DFT results

| Compound | Symmetry | System | Theory | Remark | Result |
|---|---|---|---|---|---|
| MeCHO adsorbed on hydroxylated monoclinic HfO2(-111), with 2.3 terminal OH and 2.3 bridging OH per nm² | - | coverage 0.76 per nm², intact | r²SCAN+rVV10 | a bond of the surface opens | total Bader charge summed over the adsorbate atoms, net of nuclear charge -0.13 e; vacuum level shift ΔE_vac due to adsorption -0.03 eV |
| HfAs2 | Pnma | r2SCAN structure, axes b < a < c | r2SCAN meta-GGA | - | ρ₀λ product along a (constant mean free path approximation) 65.7 ×10⁻¹⁶ Ω m²; b-axis ρ₀λ figure of merit in the constant-mean-free-path approximation 106 ×10⁻¹⁶ Ω m²; c-axis ρ₀λ figure of merit in the constant-mean-free-path approximation 168 ×10⁻¹⁶ Ω m²; resistivity scaling figure of merit ρλ (constant-λ approximation, from orientation-averaged σ) 98.0 ×10⁻¹⁶ Ω m² |
| amorphous In-Ga-Zn oxide (In:Ga:Zn = 1:4:1) | - | Ga atom (neighbours O at 1.81, 1.86, 1.87 and 2.00 Å; nearest metal Ga at 2.88 Å; 2.45 Å from the defect) at an O vacancy (charge +2; the missing O was bonded to 1 In and 2 Ga; nearest metals Ga at 2.4 Å, In at 2.5 Å, Ga at 2.9 Å, Ga at 2.9 Å and Ga at 3.3 Å) | LAK ΔSCF on r²SCAN geometries | not checked against measurements; a learned potential made the glass; without the cell's charged background, about 0.2 eV higher per unit of positive charge | Ga 2p core-level binding energy shift relative to the Ga average in the defect-free film 0.89 eV |
| In-Ga-Zn oxide (amorphous, 5:1:6 metal atomic ratio) | - | O atom (neighbours Zn at 2.00 Å (which has 3 O), In at 2.09 Å (5 O), Zn at 2.17 Å (5 O), Zn at 2.19 Å (4 O); 2.9 Å from the defect) at an O vacancy (charge 0; the missing O was bonded to 2 In and 2 Zn; nearest metals In at 1.6 Å, Zn at 1.8 Å, Zn at 2.1 Å, In at 2.3 Å and Ga at 3.7 Å), 1 eV broadening, energy scale calibrated to ZnO's measured peak | r²SCAN with half a core hole | not checked against measurements; a learned potential made the glass | σ_peak (O K-edge absorption, 1st of 4 peaks) 0.77 Mb; σ_peak (O K-edge, 2nd of 4 peaks) 1.13 Mb; peak absorption cross section σ_peak at the oxygen K edge (3rd peak out of 4) 0.78 Mb; O K-edge XAS intensity at the top of peak 4 of 4 (as a cross section) 0.48 Mb |